First-principles data

α-quartz silicon dioxide, O_i-Hf_Si associate
functional: HSE06
charge-state transition level (0/-) referenced to the VBM: 3.55 eV
charge-state transition level (0/-) under the CBM: 4.23 eV
charge-state transition level (-/2-) referenced to the VBM: 4.35 eV
charge-state transition level (-/2-) under the CBM: 3.43 eV

Hg2Ge2AsP3 [C2, monoclinic], V_As
functional: r2SCAN with HSE06 band edges
charge-state transition level (0/-) referenced to the VBM: 0.01 eV
charge-state transition level (0/-) under the CBM: 0.48 eV

Sc3O (10-10) surface [P63/mcm, hexagonal], top layer Sc, then ScO
functional: r²SCAN
surface energy per unit area: 1.47 J m⁻²

AlB2-type magnesium diboride, dilute limit of Al doping
functional: r²SCAN
remark: it replaces Mg
enthalpy of solution at saturation: 0.14 eV
change in volume on solute incorporation: -3.7 Å³ per solute atom

Ba2MgC6O6N6 [R-3, rhombohedral], F_O, at the chemical potentials of the host's decomposition phases
functional: r2SCAN with HSE06 band edges
remark: further charges may be stable
formation energy with the Fermi level at midgap: 2.34 eV

AlNb4Te4Se4 (111) surface [F-43m, cubic], top layer Nb, then 3 Se
functional: r2SCAN+rVV10
workfunction: 3.91 eV

Ni3Sn(PO4)4 [Pm], (10-1) surface, ending in half a plane of O over 2 O and O, from the bulk band edges
functional: HSE06
valence band maximum below the vacuum level: 7.75 eV

TeSeO4 [Cc], interstitial H
functional: r2SCAN with HSE06 band edges
charge-state transition level (+/-) referenced to the VBM: 2.64 eV
charge-state transition level (+/-) under the CBM: 1.55 eV

Ba2AgSb [Fm-3m, cubic], Ge_Sb
functional: HSE06
charge-state transition level (0/-) referenced to the VBM: 0.00 eV
charge-state transition level (0/-) under the CBM: 0.48 eV

ruthenium diselenide (RuSe2) [Pa-3, cubic], As_Se, defect formation energy minimized over growth conditions
functional: r2SCAN with HSE06 band edges
ΔEf(q = 0) with the Fermi energy at the VBM: 1.66 eV
ΔEf(q = -1) with the Fermi energy at the VBM: 1.69 eV

Te2SeO7 (110) surface [Pmn21, orthorhombic], top layer O, then O and O, from the bulk band edges
functional: r2SCAN+rVV10
electron affinity: 3.95 eV

Ni0.5Zn0.5TiO3 [R-3, rhombohedral], configurationally random alloy
functional: r2SCAN+U
mean nearest-neighbor Ni–O bond distance: 2.08 angstrom
mean nearest-neighbor Zn–O bond distance: 2.12 angstrom

monoclinic zirconium oxide, Ta_Zr-Sr_Zr associate
functional: PBE0
remark: the host may rearrange around Sr_Zr–Ta_Zr(+1)
charge-state transition level (+/-) referenced to the VBM: 1.45 eV

Ba4TiP4 (110) surface [P-43n, cubic], top layer Ba (out of BaP), then P, Ba, Ba2TiP2, P, Ba, P, BaP, TiP, Ba, BaP and BaP and, on the other side, top layer Ba, then P, Ba, BaP, TiP, Ba, P (out of BaP) and BaP
functional: r2SCAN+rVV10
mean surface excess energy per unit area: 0.86 J m⁻²
depth of empty surface states below the conduction band minimum: 0.30 eV
directionally averaged mean tensile surface stress f: 0.1 N/m

NdPS (001) surface [Pnma, orthorhombic], top layer S, then S and Nd
functional: r²SCAN
remark: 4f levels left out
half the trace of the surface stress tensor (tensile positive): 2.6 N/m

diamond cubic Si [Fd-3m], Se on Si's site next to interstitial H
functional: HSE06
charge-state transition level (+/0) referenced to the VBM: 1.10 eV
charge-state transition level (+/0) under the CBM: 0.04 eV